DFT results

PtB (platinum monoboride) [No. 129]
functional: TM
density of electronic states g(E) within roughly 0.2 eV on either side of the Fermi level: 0.347 states/eV per atom

Hf$_3$MoRu$_2$ [No. 123]
functional: TM
remark: doubtful
density of electronic states g(E) within roughly 0.2 eV on either side of the Fermi level: 0.645 states/eV per atom

AuIn [No. 194]
functional: OFR2
density of electronic states g(E) within roughly 0.2 eV on either side of the Fermi level: 0.422 states/eV per atom
Fermi velocity averaged over the Fermi surface: 10.30 10⁵ m/s

Zr$_5$Ru$_3$ [No. 123], -2.25% [110] uniaxial strain, lateral dimensions fixed
functional: DFT (r2SCAN)
density of electronic states g(E) within roughly 0.2 eV on either side of the Fermi level: 0.632 states/eV per atom
elastic strain energy: 7.458 meV/atom
σ$_{uniaxial}$ (tensile > 0): -5.900 GPa

CoPdAg$_2$In [No. 156], +0.8% equibiaxial strain in (0001)
functional: LDA (VWN)
density of electronic states g(E) within roughly 0.2 eV on either side of the Fermi level: 1.345 states/eV per atom
spin polarization ratio near the Fermi energy: -71.82 %
highest spin moment of any atom: 1.784 Bohr magnetons

CoTe [P63/mmc]
functional: MS-PBEl
density of electronic states g(E) within roughly 0.2 eV on either side of the Fermi level: 0.708 states/eV per atom
Fermi velocity averaged over the Fermi surface: 3.725 10⁵ m/s

MnRh2Al3 [P4/mmm], -1.5% biaxial strain in the (001) plane
functional: LDA (VWN)
density of electronic states g(E) within roughly 0.2 eV on either side of the Fermi level: 0.331 states/eV per atom
spin polarization ratio near the Fermi energy: -12.21 %
highest spin moment of any atom: 2.271 Bohr magnetons

CuPtF6 [R-3], -2% uniaxial strain along [0001]
functional: MS1
density of electronic states g(E) within roughly 0.2 eV on either side of the Fermi level: 0.617 states/eV per atom
spin polarization ratio near the Fermi energy: -100 %
highest spin moment of any atom: 0.811 Bohr magnetons

Pb4GeSn3 [P2]
functional: r2SCAN+rVV10
density of electronic states g(E) within roughly 0.2 eV on either side of the Fermi level: 0.162 states/eV per atom

PdGe (palladium monogermanide) [No. 198]
functional: DFT (LDA)
density of electronic states g(E) within roughly 0.2 eV on either side of the Fermi level: 0.321 states/eV per atom

Sn$_3$Se$_4$Te$_2$ [No. 164]
functional: rVV10
density of electronic states g(E) within roughly 0.2 eV on either side of the Fermi level: 0.386 states/eV per atom
G$_H$: 10.11 GPa
aggregate Young's modulus Y (VRH): 26.76 GPa
c$_{11}$: 63.02 GPa
c$_{12}$: 24.01 GPa
c$_{13}$: 22.33 GPa

BaSrMgIn [No. 216]
functional: vdW-DF-cx
density of electronic states g(E) within roughly 0.2 eV on either side of the Fermi level: 0.859 states/eV per atom
Fermi velocity averaged over the Fermi surface: 3.769 10⁵ m/s

BaPdLiGa [No. 160]
functional: DFT-PBEsol
density of electronic states g(E) within roughly 0.2 eV on either side of the Fermi level: 0.753 states/eV per atom
Fermi velocity averaged over the Fermi surface: 3.319 10⁵ m/s
G$_H$: 13.95 GPa
aggregate Young's modulus Y (VRH): 37.77 GPa
c$_{11}$: 86.13 GPa
c$_{12}$: 47.39 GPa

ordered Hf$_{0.5}$Ti$_{1.5}$Al [No. 164]
functional: DFT-PBEsol
density of electronic states g(E) within roughly 0.2 eV on either side of the Fermi level: 1.034 states/eV per atom
G$_H$: 69.89 GPa
aggregate Young's modulus Y (VRH): 175.7 GPa
c$_{11}$: 221.3 GPa
c$_{12}$: 98.06 GPa
c$_{13}$: 57.87 GPa

PdZrF6 [R-3]
functional: DFT (LDA)
density of electronic states g(E) within roughly 0.2 eV on either side of the Fermi level: 0.881 states/eV per atom

YIn2Te2S2 [Cm], on the lattice of ScIn2Te2S2
functional: DFT-PBEsol
density of electronic states g(E) within roughly 0.2 eV on either side of the Fermi level: 0.321 states/eV per atom